Computed values

| compound | space group | functional | remark | density of electronic states g(E) within roughly 0.4 eV on either side of the Fermi level [states/eV per atom] |
|---|---|---|---|---|
| TaMoCuAl8 | #8 | SG4 | doubtful: the average over energy may be far from the value at the Fermi level itself, and can even change the other way | 0.258 |
| GeSi12C | #160 | r2SCAN meta-GGA | - | 0.042 |